When adsorbed NF3 on an unsupported WSe2 monolayer (0.66 intact molecules per nm²) is calculated with HSE06-D3//r2SCAN+rVV10 (remark: not checked against measurements), the ΔE_ads (negative means binding) is -0.17 eV.

When SiH4 on the Si-terminated CoSi2(111) surface bearing 0.7 1,4-diisopropyl-1,4-diazabutadiene ligands per nm² (1.49 nm² cell, iPr-dad: 1,4-diisopropyl-1,4-diazabutadiene) is calculated with r2SCAN+rVV10//rev-vdW-DF2 (remark: the same calculation in rev-vdW-DF2 missed its lab check on clean surfaces), the binding energy to the surface (negative if bound) is -0.26 eV.

We ran optB88-vdW//rev-vdW-DF2 on SiH3N(CH3)2 adsorbed on Si-terminated IrSi(011) (axes b < a < c) precovered with 3.8 N(CH3)2 per nm² (lateral cell area: 1.57 nm²) (remark: the same calculation in rev-vdW-DF2 missed its lab check on clean surfaces; the layer rearranges into a higher form than its reference, and a lower one may exist; it may split as it lands) and found that its binding energy to the surface (negative if bound) is -0.61 eV.

We ran r2SCAN+rVV10//rev-vdW-DF2 on NO on the (110) surface of molybdenum precovered with 8.9 chlorine atoms per nm² (lateral cell area: 1.12 nm²) (remark: the same calculation in rev-vdW-DF2 missed its lab check on clean surfaces) and found that its binding energy to the surface (negative if bound) is -2.45 eV and its adsorption energy difference from the bare surface (positive if weaker) is 1.51 eV.